First-principles data

r2SCAN run on coherent interface of Rh(111) with Ru(0001), coincidence lattice with 1:1 surface cells, θ = 0°, ε(Ru) = -0.6%, -0.6% (remark: not checked against measurements; an idealized interface) finished: work of cleaving inside the Rh, leaving its interfacial layer attached = 4.34 J/m²